Simulation summary

At the PBEsol level, ordered Mg0.5Zn0.5O [R3m] (-1% isotropic strain within the (0001) plane) shows an atomic volume of 11.7 A^3/atom.
According to AM05, Ca2LaNbO6 [C2/m] has a formation enthalpy of -3.15 eV per atom.
According to BLYP, HfPdCuSn [F-43m] has a lowest zone-center optical phonon frequency (negative if imaginary) of 96.37 cm⁻¹.
According to GFN1-xTB (tight binding), In7NP6 [I-4m2] has a c44 of 30.14 GPa, a Poisson's ratio (Voigt–Reuss–Hill average) of 0.338, a H_V (empirical estimate) of 3.690 GPa, a polycrystalline longitudinal sound velocity of 4.595 km/s, a S-wave velocity of the polycrystalline material of 2.273 km/s and a Debye characteristic temperature from elastic data of 259.2 K.